DFT results

Task: estimate the isotropic Eliashberg theory in r²SCAN result for Ti4ON3 (#221).
Answer: Tc (isotropic Migdal–Eliashberg) 22.6 K

Task: estimate the Boltzmann equation in r²SCAN, with V's mass set to 200 result for MgVO3 (#63) (temperature: 300, mass of: V, mass: 200.0).
Answer: mean relative phonon linewidth at 300 K (BTE, r2SCAN, one element's mass changed) 2.11 %, coherence fraction κC/(κP + κC) at 300 K from r2SCAN BTE calculations with one element's mass modified 1.82 %, relative weight of four-phonon processes in the scattering of heat-conducting phonons at 300 K after changing the mass of one atomic species (r2SCAN Boltzmann transport) 18.8 % and phonon MFP at 50% κL accumulation at 300 K from the r2SCAN BTE with the atomic mass of one element modified 104.9 nm